First-principles data

formula & space group & functional & result \\
\hline
cesium hexafluorohafnate & P$\bar{3}$m1 & r2SCAN & rms displacement of Cs along c at 298 K 0.152 Å; root mean square atomic displacement (Cs, ⊥ c, 298 K) 0.140 Å; rms displacement of Hf along c at 298 K 0.127 Å; root mean square atomic displacement (Hf, ⊥ c, 298 K) 0.114 Å; rms displacement of F along c at 298 K 0.176 Å; root mean square atomic displacement (F, ⊥ c, 298 K) 0.168 Å \\
Mn$_2$Rb$_3$Cl$_7$ & I4/mmm & r2SCAN+U+rVV10 & rms displacement of Rb along c at 298 K 0.142 Å; root mean square atomic displacement (Rb, ⊥ c, 298 K) 0.171 Å; rms displacement of Mn along c at 298 K 0.120 Å; root mean square atomic displacement (Mn, ⊥ c, 298 K) 0.107 Å; rms displacement of Cl along c at 298 K 0.155 Å; root mean square atomic displacement (Cl, ⊥ c, 298 K) 0.159 Å \\
Sn$_2$CaSrTe$_4$ & P2/m & r2SCAN+rVV10 & √⟨u_a²⟩ of Sr at 298 K 0.110 Å; square root of the b-axis mean-square displacement of Sr at 298 K 0.104 Å; rms displacement of Sr along c at 298 K 0.113 Å; √⟨u_a²⟩ of Ca at 298 K 0.118 Å; square root of the b-axis mean-square displacement of Ca at 298 K 0.114 Å; rms displacement of Ca along c at 298 K 0.120 Å \\
Ir$_2$ZnBa$_3$O$_9$ & P6$_3$/mmc & r2SCAN & rms displacement of Ba along c at 298 K 0.089 Å; root mean square atomic displacement (Ba, ⊥ c, 298 K) 0.083 Å; rms displacement of Zn along c at 298 K 0.080 Å; root mean square atomic displacement (Zn, ⊥ c, 298 K) 0.080 Å; rms displacement of Ir along c at 298 K 0.060 Å; root mean square atomic displacement (Ir, ⊥ c, 298 K) 0.062 Å \\
NbCrSr$_2$O$_6$ & C2/m & r2SCAN+U & √⟨u_a²⟩ of Nb at 298 K 0.052 Å; square root of the b-axis mean-square displacement of Nb at 298 K 0.053 Å; rms displacement of Nb along c at 298 K 0.052 Å; √⟨u_a²⟩ of O at 298 K 0.086 Å; square root of the b-axis mean-square displacement of O at 298 K 0.092 Å; rms displacement of O along c at 298 K 0.088 Å \\
NaCaSiO$_4$H & P2$_1$ & r2SCAN & √⟨u_a²⟩ of Na at 298 K 0.111 Å; square root of the b-axis mean-square displacement of Na at 298 K 0.108 Å; rms displacement of Na along c at 298 K 0.167 Å; √⟨u_a²⟩ of Ca at 298 K 0.085 Å; square root of the b-axis mean-square displacement of Ca at 298 K 0.076 Å; rms displacement of Ca along c at 298 K 0.083 Å \\
CaV$_2$O$_9$P$_2$ & Pnma & r2SCAN+U & √⟨u_a²⟩ of P at 298 K 0.067 Å; square root of the b-axis mean-square displacement of P at 298 K 0.062 Å; rms displacement of P along c at 298 K 0.082 Å; √⟨u_a²⟩ of O at 298 K 0.093 Å; square root of the b-axis mean-square displacement of O at 298 K 0.089 Å; rms displacement of O along c at 298 K 0.108 Å \\
Zn2Fe3VO8 & C2/m & r2SCAN+U & √⟨u_a²⟩ of Zn at 298 K 0.074 Å; square root of the b-axis mean-square displacement of Zn at 298 K 0.075 Å; rms displacement of Zn along c at 298 K 0.073 Å; √⟨u_a²⟩ of Fe at 298 K 0.076 Å; square root of the b-axis mean-square displacement of Fe at 298 K 0.068 Å; rms displacement of Fe along c at 298 K 0.071 Å \\
Sb$_2$Te$_2$S & R$\bar{3}$m & r2SCAN+rVV10 & rms displacement of Sb along c at 298 K 0.137 Å; root mean square atomic displacement (Sb, ⊥ c, 298 K) 0.117 Å; rms displacement of Te along c at 298 K 0.113 Å; root mean square atomic displacement (Te, ⊥ c, 298 K) 0.111 Å; rms displacement of S along c at 298 K 0.130 Å; root mean square atomic displacement (S, ⊥ c, 298 K) 0.138 Å \\
Sc4Zr3O12 & P-1 & r2SCAN & √⟨u_a²⟩ of Sc at 298 K 0.070 Å; square root of the b-axis mean-square displacement of Sc at 298 K 0.075 Å; rms displacement of Sc along c at 298 K 0.071 Å; √⟨u_a²⟩ of Zr at 298 K 0.066 Å; square root of the b-axis mean-square displacement of Zr at 298 K 0.060 Å; rms displacement of Zr along c at 298 K 0.064 Å \\
OsPr$_2$NaO$_6$ & P2$_1$/c & r2SCAN & √⟨u_a²⟩ of Na at 298 K 0.088 Å; square root of the b-axis mean-square displacement of Na at 298 K 0.086 Å; rms displacement of Na along c at 298 K 0.082 Å; √⟨u_a²⟩ of Pr at 298 K 0.078 Å; square root of the b-axis mean-square displacement of Pr at 298 K 0.070 Å; rms displacement of Pr along c at 298 K 0.076 Å \\
MoYN$_3$ & Pmc2$_1$ & r2SCAN & √⟨u_a²⟩ of N at 298 K 0.082 Å; square root of the b-axis mean-square displacement of N at 298 K 0.081 Å; rms displacement of N along c at 298 K 0.090 Å \\
Ca$_2$PF & Pmmn & r2SCAN & √⟨u_a²⟩ of Ca at 298 K 0.094 Å; square root of the b-axis mean-square displacement of Ca at 298 K 0.090 Å; rms displacement of Ca along c at 298 K 0.093 Å; √⟨u_a²⟩ of P at 298 K 0.082 Å; square root of the b-axis mean-square displacement of P at 298 K 0.094 Å; rms displacement of P along c at 298 K 0.093 Å \\
PdLi$_2$F$_6$ & P4$_2$/mnm & r2SCAN & rms displacement of Li along c at 298 K 0.110 Å; root mean square atomic displacement (Li, ⊥ c, 298 K) 0.131 Å; rms displacement of Pd along c at 298 K 0.074 Å; root mean square atomic displacement (Pd, ⊥ c, 298 K) 0.080 Å; rms displacement of F along c at 298 K 0.099 Å; root mean square atomic displacement (F, ⊥ c, 298 K) 0.118 Å \\
Sc$_2$Gd$_2$BaO$_7$ & P4$_2$/mnm & r2SCAN & rms displacement of Ba along c at 298 K 0.078 Å; root mean square atomic displacement (Ba, ⊥ c, 298 K) 0.084 Å; rms displacement of Gd along c at 298 K 0.062 Å; root mean square atomic displacement (Gd, ⊥ c, 298 K) 0.068 Å; rms displacement of Sc along c at 298 K 0.070 Å; root mean square atomic displacement (Sc, ⊥ c, 298 K) 0.057 Å \\
PbErCuSe3 & Pnma & r2SCAN & √⟨u_a²⟩ of Pb at 298 K 0.198 Å; square root of the b-axis mean-square displacement of Pb at 298 K 0.179 Å; rms displacement of Pb along c at 298 K 0.152 Å; √⟨u_a²⟩ of Er at 298 K 0.096 Å; square root of the b-axis mean-square displacement of Er at 298 K 0.086 Å; rms displacement of Er along c at 298 K 0.108 Å \\
CrMg$_3$N$_4$ & Pmn2$_1$ & r2SCAN & √⟨u_a²⟩ of Mg at 298 K 0.076 Å; square root of the b-axis mean-square displacement of Mg at 298 K 0.076 Å; rms displacement of Mg along c at 298 K 0.088 Å; √⟨u_a²⟩ of Cr at 298 K 0.057 Å; square root of the b-axis mean-square displacement of Cr at 298 K 0.056 Å; rms displacement of Cr along c at 298 K 0.061 Å \\
copper germanium sulfide & Cmc2$_1$ & r2SCAN & √⟨u_a²⟩ of Cu at 298 K 0.119 Å; square root of the b-axis mean-square displacement of Cu at 298 K 0.119 Å; rms displacement of Cu along c at 298 K 0.115 Å; √⟨u_a²⟩ of Ge at 298 K 0.085 Å; square root of the b-axis mean-square displacement of Ge at 298 K 0.086 Å; rms displacement of Ge along c at 298 K 0.085 Å \\
molybdenum difluoride dioxide & Cmcm & r2SCAN+rVV10 & √⟨u_a²⟩ of F at 298 K 0.124 Å; square root of the b-axis mean-square displacement of F at 298 K 0.125 Å; rms displacement of F along c at 298 K 0.100 Å \\
CaBa$_2$F$_6$ & Immm & r2SCAN & √⟨u_a²⟩ of F at 298 K 0.125 Å; square root of the b-axis mean-square displacement of F at 298 K 0.111 Å; rms displacement of F along c at 298 K 0.113 Å \\
Li$_{12}$Na$_3$RbSi$_4$O$_{16}$ & I4/m & r2SCAN & rms displacement of Rb along c at 298 K 0.101 Å; root mean square atomic displacement (Rb, ⊥ c, 298 K) 0.108 Å; rms displacement of Na along c at 298 K 0.122 Å; root mean square atomic displacement (Na, ⊥ c, 298 K) 0.122 Å; rms displacement of Li along c at 298 K 0.100 Å; root mean square atomic displacement (Li, ⊥ c, 298 K) 0.110 Å \\
Ca$_4$SbAsO & I4mm & r2SCAN & rms displacement of Ca along c at 298 K 0.104 Å; root mean square atomic displacement (Ca, ⊥ c, 298 K) 0.103 Å; rms displacement of Sb along c at 298 K 0.082 Å; root mean square atomic displacement (Sb, ⊥ c, 298 K) 0.090 Å; rms displacement of As along c at 298 K 0.087 Å; root mean square atomic displacement (As, ⊥ c, 298 K) 0.096 Å \\
BaO2 & Pnma & r2SCAN & √⟨u_a²⟩ of Ba at 298 K 0.095 Å; square root of the b-axis mean-square displacement of Ba at 298 K 0.084 Å; rms displacement of Ba along c at 298 K 0.092 Å; √⟨u_a²⟩ of O at 298 K 0.116 Å; square root of the b-axis mean-square displacement of O at 298 K 0.117 Å; rms displacement of O along c at 298 K 0.110 Å \\
FeScIn2O6 & R3 & r2SCAN+U & rms displacement of O along c at 298 K 0.078 Å; root mean square atomic displacement (O, ⊥ c, 298 K) 0.071 Å \\
Ca4CoO6 & R-3c & r2SCAN+U & rms displacement of Ca along c at 298 K 0.074 Å; root mean square atomic displacement (Ca, ⊥ c, 298 K) 0.077 Å; rms displacement of Co along c at 298 K 0.053 Å; root mean square atomic displacement (Co, ⊥ c, 298 K) 0.057 Å; rms displacement of O along c at 298 K 0.075 Å; root mean square atomic displacement (O, ⊥ c, 298 K) 0.081 Å \\
Mg$_4$CaS$_5$ & C2/m & r2SCAN & √⟨u_a²⟩ of Ca at 298 K 0.085 Å; square root of the b-axis mean-square displacement of Ca at 298 K 0.082 Å; rms displacement of Ca along c at 298 K 0.084 Å; √⟨u_a²⟩ of Mg at 298 K 0.097 Å; square root of the b-axis mean-square displacement of Mg at 298 K 0.098 Å; rms displacement of Mg along c at 298 K 0.098 Å \\
Y$_2$TeSe$_2$ & Immm & r2SCAN+rVV10 & √⟨u_a²⟩ of Y at 298 K 0.088 Å; square root of the b-axis mean-square displacement of Y at 298 K 0.091 Å; rms displacement of Y along c at 298 K 0.107 Å; √⟨u_a²⟩ of Te at 298 K 0.085 Å; square root of the b-axis mean-square displacement of Te at 298 K 0.256 Å; rms displacement of Te along c at 298 K 0.094 Å \\
ZnMnC$_2$O$_6$ & R$\bar{3}$ & r2SCAN+U & rms displacement of Zn along c at 298 K 0.087 Å; root mean square atomic displacement (Zn, ⊥ c, 298 K) 0.080 Å; rms displacement of Mn along c at 298 K 0.084 Å; root mean square atomic displacement (Mn, ⊥ c, 298 K) 0.081 Å; rms displacement of C along c at 298 K 0.081 Å; root mean square atomic displacement (C, ⊥ c, 298 K) 0.072 Å \\
ZrSiTe$_4$ & Cmc2$_1$ & r2SCAN+rVV10 & √⟨u_a²⟩ of Zr at 298 K 0.081 Å; square root of the b-axis mean-square displacement of Zr at 298 K 0.098 Å; rms displacement of Zr along c at 298 K 0.085 Å; √⟨u_a²⟩ of Si at 298 K 0.096 Å; square root of the b-axis mean-square displacement of Si at 298 K 0.111 Å; rms displacement of Si along c at 298 K 0.094 Å \\
ordered Cs$_{0.5}$Rb$_{1.5}$Se & Pmc2$_1$ & r2SCAN+rVV10 & √⟨u_a²⟩ of Cs at 298 K 0.177 Å; square root of the b-axis mean-square displacement of Cs at 298 K 0.187 Å; rms displacement of Cs along c at 298 K 0.174 Å; √⟨u_a²⟩ of Rb at 298 K 0.182 Å; square root of the b-axis mean-square displacement of Rb at 298 K 0.172 Å; rms displacement of Rb along c at 298 K 0.196 Å \\
Ga$_2$CuNb & P4/mmm & r2SCAN & rms displacement of Nb along c at 298 K 0.056 Å; root mean square atomic displacement (Nb, ⊥ c, 298 K) 0.061 Å; rms displacement of Cu along c at 298 K 0.100 Å; root mean square atomic displacement (Cu, ⊥ c, 298 K) 0.084 Å; rms displacement of Ga along c at 298 K 0.069 Å; root mean square atomic displacement (Ga, ⊥ c, 298 K) 0.078 Å \\
WAl$_2$O$_6$ & P$\bar{3}$1m & r2SCAN & rms displacement of Al along c at 298 K 0.061 Å; root mean square atomic displacement (Al, ⊥ c, 298 K) 0.053 Å; rms displacement of W along c at 298 K 0.039 Å; root mean square atomic displacement (W, ⊥ c, 298 K) 0.043 Å; rms displacement of O along c at 298 K 0.059 Å; root mean square atomic displacement (O, ⊥ c, 298 K) 0.059 Å \\